With DFT-LDA, we obtain for ordered Ga0.2Al0.8Sb (#44) a V/N of 28.6 Å³/atom. Calculations on the hafnium tin oxide Hf3SnO8 (#25) (+2% [100] uniaxial strain) with DFT (PBE) yield a V/N of 11.5 Å³/atom. Calculations on Sr2MnO4 (I4/mmm) with DFT (PBEsol) yield a max. atomic spin moment ms of 2.530 Bohr magnetons. In the lab, Sr2MnO4 (I4/mmm) shows an ordered moment of 2.42 μB (K2NiF4 type, for Mn, along c, neutron diffraction). With DFT-LDA, we obtain for ZnScGaC2 (P-4m2) an enthalpy of formation of 0.54 eV/atom.